First-principles data

Compound, Space group, System, Method, Remark, Result
amorphous In-Ga-Zn-O (In:Ga:Zn = 3:2:1), -, "O atom (bonded to 1 In, 2 Ga and 1 Zn; 3.14 Å from the defect) at an O vacancy holding two H (charge +2; as one H on metal and a hydroxyl; the missing O was bonded to 2 In and 1 Zn; nearest metals In at 1.9 Å, Zn at 2.3 Å, In at 2.6 Å, Ga at 2.9 Å and Ga at 3.3 Å)", r²SCAN, "not checked against measurements; a learned potential made the glass; without the cell's charged background, about 0.2 eV higher per unit of positive charge; with the core hole its sign may differ", initial-state O 1s core-level shift (CLS) from the mean O binding energy in the defect-free film 0.71 eV; initial-state O 1s core-level binding energy shift relative to the same atom in the defect-free structure 0.10 eV
the gas-phase ion-pair formation e⁻ + SiBr3I → SiBr2I⁺ + Br⁻ + e⁻, -, -, CCSD(T)//ωB97X-D3(BJ), not checked against measurements, thermochemical threshold at 0 K 7.85 eV
elementary step CH3CH* → CH2CH* + H* on the Ru/Si-terminated (110) surface of RuSi in the CsCl structure type, -, -, optB88-vdW//rev-vdW-DF2, the same calculation in rev-vdW-DF2 missed its lab check, "intrinsic activation energy of the surface step, from the adsorbed reactant 0.47 eV"
"NH2- and NH-covered beta-phase Si3N4(0001) (6.0 and 6.0 per nm², respectively)", -, "F atom (in F4H2NW; bonded to W; accepting an H bond from N; one of 3 alike) of the adsorbed product of the step N-WF5* + NH3 → N-WF4(NH2)* + HF (earlier: WF6 binds at N-H and loses F as HF), coverage 0.67 × 10¹⁴ cm⁻²", PBEsol ΔSCF on r2SCAN+rVV10 geometries, not checked against measurements; the product may have lower forms, chemical shift ΔEb of the fluorine 1s binding energy relative to fluorine bonded to tungsten in WF6 vapour -5.11 eV
α-quartz SiO2, P3221, "C on Si's site next to F on O's site, charge 0, spin 1/2, about C1 symmetry, nucleus: F with 1 Si at 1.58 Å, part of the defect, 2.85 Å from the atom with the most spin", r2SCAN on HSE06 geometries, -, net spin within the atom's Voronoi cell 0.003 electrons
reaction Hf(Cp)* + H* → Hf* + CpH* on Si-terminated HfSi(210) (axes b < c < a), -, -, r2SCAN+rVV10//rev-vdW-DF2, "the same calculation in rev-vdW-DF2 missed its lab check; only an estimate, as no saddle converged", "ETS − EIS, with the reactants adsorbed separately as the initial state 3.22 eV"
"NH3 adsorbed on Si(100)-(2×1), with one Br on each dimer atom", -, "coverage 0.85 per nm², intact", rev-vdW-DF2//r2SCAN+rVV10, not checked against measurements, Ead (negative values indicate attraction to the surface) -0.16 eV
aqueous-phase scission of the tin–oxygen bond in Sn(OH)3-OSn(OH)3 (a molecular model for SnO2) by HF, -, "3 extra explicit H2O, [etchant] = 1 M, incoming ligand coordinates to the metal first", ωB97M-V/C-PCM//B3LYP-D4, "this method missed its lab check; the metal has fewer neighbors than in many solids, so may react far more easily than its film; the metal may hold too few waters; ωB97M-V's barriers on metals are below measured ones; forms with a further bridge, which can be much lower, were left out", activation free energy at 25 °C (largest rise from the reactants or any earlier minimum) 43.8 kJ mol⁻¹; log10 of the pseudo-first-order Eyring rate constant per bond in s⁻¹ at 25 °C and 1 mol/L etchant 5.1
elementary step CCHCHCHCHCC* + O* → CCHCHCCHCC* + OH* on Ru(10-15), -, -, RPBE//rev-vdW-DF2, not checked against measurements, ΔE of reaction with adsorbates at infinite separation 0.29 eV
amorphous In-Ga-Zn-O (In:Ga:Zn = 3:1:1), -, "O atom (neighbours Ga at 2.10 Å (which has 5 O), In at 2.16 Å (6 O), In at 2.17 Å (6 O), In at 2.28 Å (4 O); 3.08 Å from the defect) at an O vacancy (charge +1; the missing O was bonded to 4 In; nearest metals In at 2.1 Å, In at 2.2 Å, In at 2.6 Å, In at 2.6 Å and In at 3.7 Å)", HSE06 on r2SCAN geometries, a learned potential made the glass; it may ionize in a larger cell; this form is never the stable one in HSE06, s-orbital spin population in the atom's PAW sphere 0.007 electrons; p-orbital spin population in the atom's PAW sphere 0.038 electrons
amorphous In-Ga-Zn-O (In:Ga:Zn = 1:3:6), -, "O atom (bonded to 3 Zn; 3.37 Å from the defect) at an O vacancy (charge +2; the missing O was bonded to 2 Ga and 2 Zn; nearest metals Zn at 2.4 Å, Ga at 2.4 Å, Zn at 2.5 Å, Ga at 3.0 Å and Zn at 3.1 Å)", r²SCAN, "not checked against measurements; a learned potential made the glass; without the cell's charged background, about 0.2 eV higher per unit of positive charge; with the core hole its sign may differ", initial-state O 1s core-level shift (CLS) from the mean O binding energy in the defect-free film -0.55 eV; initial-state O 1s core-level binding energy shift relative to the same atom in the defect-free structure 0.14 eV
"SiH2F(ads) → SiHF(ads) + H(ads) on Si-terminated RhSi(011) (MnP type, axes b < a < c)", -, -, r2SCAN+rVV10//rev-vdW-DF2, not checked against measurements, ΔE of reaction with adsorbates at infinite separation -0.18 eV
gas-phase dissociative electron attachment e⁻ + W(CO)5(CNMe) → W(CO)4(CNMe)⁻ + CO, -, CNMe: methyl isocyanide, r2SCAN-D4//ωB97X-D3(BJ), not checked against measurements, thermochemical threshold at 0 K 0.13 eV
layered hexagonal (held flat) Al0.67Sc0.33N with Ca on 8.33% of the cation sites and O on 8.33% of the anion sites, -, "stress-free, one quasi-random Al28Sc16Ca4N44O4 cell", LDA, not checked against measurements, a-axis lattice parameter 3.449 Å; cell parameter c 4.310 Å
clean W(110), -, "reaction Ta(NMe2)5 → Ta(NMe2)4* + NMe2* (Ta(NMe2)5 = pentakis(dimethylamido)tantalum) at a full inhibitor layer of butanethiol (bound by BuSH → C4H9* + S* + ½ H2; 2.7 per nm²), less one molecule per cell,, surface cell area 1.48 nm², p = 10 Pa", transition-state theory on optB88-vdW//r2SCAN+rVV10, "not checked against measurements; a product has no bond to the surface, and might desorb; from a constrained structure, not a true saddle; the inhibitors move aside, over an unknown barrier; the product can fall back, so it assumes a further step that takes 1 s; with estimated vibrations", "log10(r_net / s⁻¹) per site at 150 °C, competing reactions neglected -6.6; log10(r_net / s⁻¹) per site at 250 °C, competing reactions neglected -8.4; log10(r_net / s⁻¹) per site at 350 °C, competing reactions neglected -9.9"
polar o-phase (Pca21) Hf0.5Zr0.5O2 (011) film with 4 layers of metal ions and vacuum on both sides, -, "polar direction c, Hf/Zr/Hf/Zr plane sequence, per 37 Å² cell the positive face gains 1 F⁻ and the negative face has as many O replaced with F", r2SCAN+rVV10, not checked against measurements, bulk-referenced out-of-plane strain between cation planes 1 and 2 (labeled from the face with positive bound polarization charge) -23.8 %; bulk-referenced out-of-plane strain between cation planes 2 and 3 (labeled from the face with positive bound polarization charge) 14.4 %; bulk-referenced out-of-plane strain between cation planes 3 and 4 (labeled from the face with positive bound polarization charge) -12.7 %
amorphous InGaZnO4 of low density (4.75 g/cm³), -, "In atom (bonded to 5 O; 3.67 Å from the defect) at interstitial H (charge -1; as a hydroxyl; nearest metals Zn at 2.5 Å, In at 2.9 Å, Ga at 3.3 Å, Ga at 3.4 Å and Zn at 3.6 Å)", HSE06 on r2SCAN geometries, "such values missed their lab check, which had only other elements; a learned potential made the glass; it may ionize in a larger cell; metals trap two of the electrons, and in HSE06 such forms are almost never as stable as charge +1", ¹¹⁵In NMR quadrupolar coupling parameter C_Q 327 MHz
aqueous-phase displacement of H2O from the [TiF(H2O)5]²⁺ ion by F⁻ to form [TiF2(H2O)4]⁺, -, -, PBE0-D3(BJ)/SMD//B3LYP-D4 with 12 explicit outer waters, the same calculation in ωB97M-V/SMD missed its lab check; the method's mean absolute error on like measurements is 2.2 log units, log₁₀ K_bind (25 °C) 5.0
gas-phase reaction ReO3Cl → ReO3 + Cl, -, -, ωB97M-V//PBE0-D3(BJ), -, DH_298 (bond dissociation enthalpy) 393.7 kJ mol⁻¹; reaction free energy at 298 K and 1 bar 351 kJ mol⁻¹; reaction free energy at 500 K and 1 bar 322 kJ mol⁻¹; reaction free energy at 700 K and 1 bar 294 kJ mol⁻¹
elementary step CH2CHC(O)CHCCC* + O* → CH2CC(O)CHCCC* + OH* on Ir(211), -, -, RPBE//rev-vdW-DF2, "the barrier may be far too high, as the path may not begin at the reactant's lowest pose", "ETS − EIS, with the reactants adsorbed separately as the initial state 2.07 eV"
polar orthorhombic (Pca21) Hf0.5Zr0.5O2 with Mg on 3.12% of the cation sites and compensating vacancies on 1.56% of the O sites, -, "(111) film at -2% biaxial strain, one quasi-random Zr16Hf15MgO63 cell, uniform polarization reversal with the polar and spacer layers swapping roles", HSE06 on r2SCAN+rVV10 geometries, -, theoretical band gap (at the transition state) 5.43 eV
HF* + O* → OH* + F* step on the Si-terminated (112) facet of tetragonal WSi2, -, -, harmonic transition-state theory on optB88-vdW//rev-vdW-DF2, the same calculation in rev-vdW-DF2 missed its lab check on barriers; the surface itself rearranges; a lower minimum lies just before the saddle; the saddle is mainly another motion than the bond's breaking, "common logarithm of the rate constant of the forward reaction in s⁻¹ per site, at 200 °C and unit coverages 13.0; common logarithm of the rate constant of the forward reaction in s⁻¹ per site, at 300 °C and unit coverages 13.1; common logarithm of the rate constant of the forward reaction in s⁻¹ per site, at 400 °C and unit coverages 12.8"
surface reaction BCl(ads) → B(ads) + Cl(ads) on Ni(111), -, -, r2SCAN+rVV10//rev-vdW-DF2, the same calculation in rev-vdW-DF2 missed its lab check, "intrinsic activation energy of the surface step, from the adsorbed reactant 1.08 eV"
polar orthorhombic (Pca21) Hf0.5Zr0.5O2 with Zn on 6.25% of the cation sites and compensating vacancies on 3.12% of the O sites, -, "zero stress, one Hf15Zr15Zn2O62 special quasirandom structure (SQS)", LDA, not checked against measurements, a-axis lattice parameter 5.171 Å; unit-cell parameter b 5.000 Å; cell parameter c 5.032 Å